{"compound": "diamond cubic Si", "system": "substitutional B adjacent to a C interstitial defect, charge +1, C3v symmetry, atom: the defect's B, with 1 C and 1 Si as neighbours", "method": "r2SCAN", "remark": "the structure may be metastable in r2SCAN", "on-site IFC along the stiffest principal axis (rest of the lattice fixed) [eV/Å²]": 51.8, "self-force constant along the middle principal axis with the rest of the lattice frozen [eV/Å²]": 4.19, "on-site IFC (softest axis, other atoms fixed) [eV/Å²]": 3.95}
{"compound": "alpha-quartz SiO₂", "system": "As on the Si site adjacent to B on the Si site, charge 0, C1 symmetry, atom: the defect's B, with 4 O as neighbours", "method": "r2SCAN", "remark": "the structure may be metastable in r2SCAN", "on-site IFC along the stiffest principal axis (rest of the lattice fixed) [eV/Å²]": 39.4, "self-force constant along the middle principal axis with the rest of the lattice frozen [eV/Å²]": 36.8, "on-site IFC (softest axis, other atoms fixed) [eV/Å²]": 9.77}